| compound | symmetry | system | functional | remark | result | expt. |
|---|---|---|---|---|---|---|
| Cr3Ga4 | C2/m | - | r2SCAN+rVV10 | - | electronic DOS in a window of about ±0.4 eV centered on the Fermi energy 0.657 states/eV per atom | - |
| La6In2C | Fm-3m | Zn substituting for In, 1 in 8 | vdW-DF2 | doubtful: it includes the strain energy of another functional's geometry | substitution energy E_sub 0.8 eV | - |
| Pd6AlSn2 | P-62m | - | optB88-vdW | - | electronic DOS in a window of about ±0.4 eV centered on the Fermi energy 0.327 states/eV per atom | - |
| AgInSe₂ | C2/m | - | SG4 | - | electronic DOS in a window of about ±0.4 eV centered on the Fermi energy 0.354 states/eV per atom | - |
| In₃GaAlSb₅(100) slab | Imm2 | 6.8 Å thick | HISS | - | calculated minimum direct energy gap 1.072 eV | - |
| Ca₄Sn₂N | I4₁/amd | C_N defect, 1 in every 4 substituted | DFT-LDA | - | electronic DOS in a window of about ±0.4 eV centered on the Fermi energy 0.458 states/eV per atom | - |
| Rb₂ScAgF₆ | R3̄ | - | HSE | - | calculated width of the largest electronic gap close to EF 5.298 eV; calculated HOMO-LUMO gap 5.298 eV | - |
| TiIrPdCu(110) slab | F4̄3m | 6.4 Å thick | HSE | - | work function φ 4.5 eV | - |
| LaSnSe | P4/nmm | neutral v_La defect, 24-atom cell, μi = μi(pure element) | PET-MAD-S 1.6 (machine-learned potential) | - | formation energy 5.4 eV | - |
| Au2Ag | I4/mmm | (001) surface, 6.1 Å film | PBEsol+D3 | - | electronic DOS in a window of about ±0.2 eV centered on the Fermi energy 0.325 states/eV per atom | - |
| fcc Pt(311) slab | - | 3.5 Å thick | DFT-LDA | - | work function φ 5.8 eV | Pt (fcc, Fm-3m): work function = 5.65 eV (polycrystal) |
| Fe₈Co₂Si(100) slab | C2/m | 6.9 Å thick | GGA-PBEsol | - | net magnetization 2.0 μB per atom | - |
| Ni2AsPO8 | Imm2 | - | GGA-PBEsol | - | net magnetization 0.2 μB per atom | - |
| SrCuInS₃(010) slab | P2₁/m | 7.8 Å thick | GGA-PBEsol | - | CBM depth below vacuum 3.4 eV | - |
| In₃Si₃PTe₈ | C2/m | well-separated dopants | r2SCAN+D3(BJ)-ATM | doubtful: it includes the strain energy of another functional's geometry | pair interaction energy (negative = attractive) -0.111 eV | - |
| ScCrAs2 | R-3m | (11-20) surface, 5.6 Å film | DFT-LDA | - | electronic DOS in a window of about ±0.2 eV centered on the Fermi energy 0.798 states/eV per atom; spin polarization P close to the Fermi level 53.46 %; maximum atom-resolved spin moment 3.042 Bohr magnetons | - |